1. tetragonal Ag-Ni compound Ag8Ni [#139], biaxial ε∥ = -1.5%, (001) plane: r2SCAN meta-GGA density of electronic states g(E) within roughly 0.2 eV on either side of the Fermi level 0.315 states/eV per atom, energy difference ΔE with respect to the unstrained lattice 1.669 meV/atom, mean in-plane stress σ∥ (positive = tensile) -0.824 GPa
2. monoclinic manganese hafnium silicide (Mn2Hf3Si4) [#12], biaxial ε∥ = +2.25%, (001) plane: OFR2 density of electronic states g(E) within roughly 0.2 eV on either side of the Fermi level 0.544 states/eV per atom
3. tetragonal Zr-Ir-Au compound ZrIr2Au [#123], +2% [001] uniaxial strain, lateral dimensions fixed: v2-sregTM density of electronic states g(E) within roughly 0.2 eV on either side of the Fermi level 0.796 states/eV per atom, average Fermi velocity 3.204 10⁵ m/s
4. rhombohedral W-Co-Al compound W2CoAl3 [#166], biaxial ε∥ = -1.5%, (0001) plane: LAK density of electronic states g(E) within roughly 0.2 eV on either side of the Fermi level 0.267 states/eV per atom